According to r²SCAN-D4/SMD//B3LYP-D4 with no outer waters, the aqueous conversion of [Sn(C6H5N3)(H2O)3]²⁺ (distorted seesaw, singlet, ligand bound by 1 ring N, protonated at ring N) to [Sn(C6H5N3)(H2O)2]²⁺ (trigonal pyramidal, singlet, ligand bound by 1 ring N, protonated at ring N) (balanced by liquid water; ligand, in any protonation state: benzotriazole) (remark: not checked against measurements) has a standard free energy change ΔG° at 25 °C of 15.1 kJ/mol. According to PBEsol on r²SCAN geometries, the antiphase domain boundary on (110) in CdSe [F-43m, cubic] (after in-plane rigid-body translation from the ideal configuration) (remark: not checked against measurements) has a fault energy per unit area of 1296 mJ/m².